Crystal; Space group; System; Functional; Volume per atom [Å3/atom]
Zn₂Ag₂Pb₃P₄; P3̄m1, no. 164; -; r2SCAN; 21.8
Ni₂FeTe₄; C2/m, no. 12; +0.5% biaxial strain in the (100) plane; PET-OMat-S (machine-learned potential); 20.3